Simulation summary

Task: estimate the DFT (r2SCAN) result for the La-Pt-Al compound La2PtAl3 (space group P63/mmc).
Answer: ⟨q_Bader⟩(La) 1.09 e, ⟨q_Bader⟩(Pt) -3.19 e and ⟨q_Bader⟩(Al) 0.34 e